Computed values

Crystal  Case  Functional  Remark  Ru 3d5/2 BE shift from the substrate signal [eV]
clean (110)-oriented RuAl surface  surface Ru atom (bonded to 6 Al and 4 Ru, and to O of the adsorbate; level with the adsorbate-free surface's top heavy atom; one of 4 alike) beside reacted O2 (split into 2 × O (on Al and Ru)), at a coverage of 1.00/nm²  PBEsol ΔSCF on r2SCAN+rVV10 geometries  its lab check passed, but had no case like this; other products may be lower  -0.07